Computed values

Task: estimate the r²SCAN result for AgSnO(PO4) (space group C2/c).
Answer: elastic stiffness C46 11.0 GPa

Q: What does r²SCAN+rVV10 give for tetragonal Au5Sb4 (space group I4/m)?
A: The Drude plasma energy ħΩ_p is 5.47 eV, the root-mean-square Fermi velocity is 7.75 ×10⁵ m/s, the resistivity–mean free path product (ρλ) is 14.2 ×10⁻¹⁶ Ω m², the minimum plasma frequency is 4.01 eV, the maximum Drude plasma frequency is 7.59 eV and the best-axis ρλ is 8.63 ×10⁻¹⁶ Ω m².

Q: What does r²SCAN+U+rVV10 give for orthorhombic MoCr2O8 (space group Cmm2)?
A: The net spin moment is 0.00 μB per atom.

Task: estimate the r²SCAN+rVV10 result for CsRhUS3 (space group Cmcm).
Answer: Rh–S nearest-neighbor distance 2.31 Å, U–S nearest-neighbor distance 2.68 Å and Cs–S nearest-neighbor distance 3.48 Å